compound	space group	system	theory	cleavage energy [J/m²]
VSnS4	C2/m	sheet, 1 layer	rVV10	0.40